* AlN (aluminum nitride), Li_Al–Zn_Al complex, charge 0, spin 3/2, about Cs symmetry, nucleus: Al with 4 N at 1.86 to 1.89 Å, 3.82 Å from the atom with the most spin, mean of 2 alike: DD-PBE0 on HSE06 geometries quadrupole coupling eQVzz/h of ²⁷Al 2.31 MHz, net spin on the atom (in its Voronoi cell) -0.001 electrons